Crystal  Symmetry  Case  Functional  Result  experiment
Ag2CdSiSe4  I-42m  +1% uniaxial strain along [001], other dimensions held  B3LYP+SOC  frequency of the lowest Γ-point optical mode (negative values denote imaginary frequencies) 37.87 cm-1  -
Fr2ZnF5  P4/mmm  +1% uniaxial strain along [110]  PBEsol  frequency of the lowest Γ-point optical mode (negative values denote imaginary frequencies) 40.26 cm-1  -
ordered ZnSn0.5Si0.5As2  I-42m  at 1 GPa  LDA  frequency of the lowest Γ-point optical mode (negative values denote imaginary frequencies) 63.06 cm-1  -
Bi2Te3-type indium sesquitelluride  -  +4.5% uniaxial strain along [11-20], other dimensions held  rVV10  frequency of the lowest Γ-point optical mode (negative values denote imaginary frequencies) -38.66 cm-1  -
CsGeSe3  P-1  on the lattice of CsSnSe3  r2SCAN  frequency of the lowest Γ-point optical mode (negative values denote imaginary frequencies) 28.52 cm-1; mean clamped-ion dielectric constant 5.240; n∞ (orientational average) 2.289  -
Re2CoAl3  P4/mmm  -  HISS  frequency of the lowest Γ-point optical mode (negative values denote imaginary frequencies) 117.0 cm-1  -
2H-SiC  P63mc  +3% shear strain between [1-100] and [11-20]  PBEsol  frequency of the lowest Γ-point optical mode (negative values denote imaginary frequencies) 250.8 cm-1; mean clamped-ion dielectric constant 7.156; n∞ (orientational average) 2.675  unstrained SiC (2H, P63mc): electronic permittivity = 6.84 (along c), refractive index = 2.6686 (at 500 nm)
NiAuSn  I4/mmm  +1.5% uniaxial strain along [100]  r2SCAN  frequency of the lowest Γ-point optical mode (negative values denote imaginary frequencies) 50.43 cm-1  -
BaSr2Zn3O6  C2  -  PBEsol  frequency of the lowest Γ-point optical mode (negative values denote imaginary frequencies) 63.41 cm-1; mean clamped-ion dielectric constant 4.099; n∞ (orientational average) 2.025  -
CaCuMgSi2  I-4m2  -  HSE06  frequency of the lowest Γ-point optical mode (negative values denote imaginary frequencies) 126.4 cm-1  -
Ta2Li  P21/m  -  PBEsol  frequency of the lowest Γ-point optical mode (negative values denote imaginary frequencies) 43.62 cm-1  -
CePdBi  P63/mmc  -  PBEsol  frequency of the lowest Γ-point optical mode (negative values denote imaginary frequencies) -76.30 cm-1  -
NbTa2VC2  Pm  -  PET-OMAD-S (machine-learned potential)  frequency of the lowest Γ-point optical mode (negative values denote imaginary frequencies) 129.8 cm-1  -
ZrGe2O6  P-31m  +6.75% shear strain between [11-20] and [0001]  r2SCAN+D3(BJ)-ATM  frequency of the lowest Γ-point optical mode (negative values denote imaginary frequencies) 152.7 cm-1; mean clamped-ion dielectric constant 4.274; n∞ (orientational average) 2.067  -
WAs2  C2/m  +1.2% biaxial strain in the (010) plane  PBEsol  frequency of the lowest Γ-point optical mode (negative values denote imaginary frequencies) 113.8 cm-1  -
Ni3AuIn4  Im-3m  -  HSE06  frequency of the lowest Γ-point optical mode (negative values denote imaginary frequencies) 20.80 cm-1  -
Mn2FeCo  Pmm2  at 4 GPa  HSE06  frequency of the lowest Γ-point optical mode (negative values denote imaginary frequencies) 166.1 cm-1  -
KIrTe2  P63/mmc  -  vdW-DF3-opt2  frequency of the lowest Γ-point optical mode (negative values denote imaginary frequencies) 23.74 cm-1  -
SrB2Se4  Cccm  -  PBEsol  frequency of the lowest Γ-point optical mode (negative values denote imaginary frequencies) 44.84 cm-1; mean clamped-ion dielectric constant 6.092; orientation-averaged phonon thermal conductivity at 300 K 4.138 W m⁻¹ K⁻¹; isotropic average of the lattice thermal conductivity tensor at 300 K in the absence of isotopic disorder 4.364 W m⁻¹ K⁻¹; n∞ (orientational average) 2.468  -
VMnAl  I4mm  -  HSE06  frequency of the lowest Γ-point optical mode (negative values denote imaginary frequencies) 252.8 cm-1  -
CaAu2AgZn2  P-3m1  -  LDA  frequency of the lowest Γ-point optical mode (negative values denote imaginary frequencies) 67.73 cm-1  -
CaIrRuGe2  I-4m2  -  PBEsol  frequency of the lowest Γ-point optical mode (negative values denote imaginary frequencies) 122.8 cm-1  -
CuAuSn  I4/mmm  -  MACE-MPA-0 (machine-learned potential)  frequency of the lowest Γ-point optical mode (negative values denote imaginary frequencies) 25.54 cm-1  -
ScN  P-6m2  -  PET-OMat-S (machine-learned potential)  frequency of the lowest Γ-point optical mode (negative values denote imaginary frequencies) -122.3 cm-1  -